First-principles data

- Cu1 Ni3 O4 (space group I4/mmm, no. 139): r²SCAN density ρ 6.93 g/cc, cohesive energy (E$_{coh}$) 4.66 eV per atom, total density of states (TDOS) at E$_F$ 0.447 per eV per atom
- B2 Ba1 O5 Sr1 (space group P4/nbm, no. 125): r²SCAN density ρ 4.76 g/cc, formation energy ΔE$_{cp}$ relative to the most competing phases 53 meV atom⁻¹, cohesive energy (E$_{coh}$) 6.34 eV per atom
- Co2FeAl (space group Fm-3m): r²SCAN density ρ 7.36 g/cc, formation energy ΔE$_{cp}$ relative to the most competing phases -8 meV atom⁻¹, cohesive energy (E$_{coh}$) 4.82 eV per atom, total density of states (TDOS) at E$_F$ 0.23 per eV per atom
- Be1 F8 K6 Mo1 O3 (space group P3m1, no. 156): r²SCAN density ρ 2.80 g/cc, cohesive energy (E$_{coh}$) 4.49 eV per atom
- Ca1 Mn2 Si2 (space group I4/mmm, no. 139): GGA-PBE density ρ 4.23 g/cc, formation energy ΔE$_{cp}$ relative to the most competing phases 25 meV atom⁻¹, cohesive energy (E$_{coh}$) 4.17 eV per atom, total density of states (TDOS) at E$_F$ 0.45 per eV per atom
- La1 Mn1 O6 Ru1 (space group P312, no. 149): r²SCAN density ρ 5.63 g/cc, cohesive energy (E$_{coh}$) 5.61 eV per atom
- C4 N4 Pt1 Zn1 (space group P4$_2$/mcm, no. 132): r²SCAN density ρ 3.14 g/cc, formation energy ΔE$_{cp}$ relative to the most competing phases 225 meV atom⁻¹, cohesive energy (E$_{coh}$) 5.58 eV per atom
- Al1 F1 O4 Sr3 (space group I4/mcm, no. 140): r²SCAN density ρ 4.87 g/cc, formation energy ΔE$_{cp}$ relative to the most competing phases -22 meV atom⁻¹, cohesive energy (E$_{coh}$) 5.71 eV per atom
- F15 Fe2 Sc3 (space group P4/mmm, no. 123): r2SCAN+U density ρ 2.83 g/cc, formation energy ΔE$_{cp}$ relative to the most competing phases 16 meV atom⁻¹
- Ga1 Mn2 Si1 Y2 (space group P4mm, no. 99): GGA-PBE density ρ 5.51 g/cc, formation energy ΔE$_{cp}$ relative to the most competing phases 80 meV atom⁻¹, cohesive energy (E$_{coh}$) 4.33 eV per atom, total density of states (TDOS) at E$_F$ 1.15 per eV per atom
- Mn6 Ni1 Sn1 Zn1 (space group Cm, no. 8): r²SCAN density ρ 7.23 g/cc, formation energy ΔE$_{cp}$ relative to the most competing phases 45 meV atom⁻¹, cohesive energy (E$_{coh}$) 3.27 eV per atom, total density of states (TDOS) at E$_F$ 0.45 per eV per atom
- Cs1 F4 Fe1 (space group P4/mmm, no. 123): r2SCAN+U density ρ 4.31 g/cc, formation energy ΔE$_{cp}$ relative to the most competing phases -22 meV atom⁻¹
- Cr2O3 (space group R-3c): r²SCAN density ρ 5.24 g/cc, formation energy ΔE$_{cp}$ relative to the most competing phases -170 meV atom⁻¹, cohesive energy (E$_{coh}$) 5.52 eV per atom [observed: density = 5.21 g/cm³ (eskolaite, 298 K), cohesive energy = 2680.4 kJ/mol (298 K)]
- Be2 Co1 S3 (space group I$\bar{4}$m2, no. 119): r²SCAN density ρ 3.07 g/cc, formation energy ΔE$_{cp}$ relative to the most competing phases 30 meV atom⁻¹, cohesive energy (E$_{coh}$) 4.49 eV per atom
- Mn4Ru2TlTe2 (space group P4/mmm): r²SCAN density ρ 7.99 g/cc, cohesive energy (E$_{coh}$) 3.83 eV per atom, total density of states (TDOS) at E$_F$ 0.469 per eV per atom
- Ga1 Mn2 Na1 O4 (space group I$\bar{4}$, no. 82): r²SCAN density ρ 4.28 g/cc, formation energy ΔE$_{cp}$ relative to the most competing phases 50 meV atom⁻¹, cohesive energy (E$_{coh}$) 4.65 eV per atom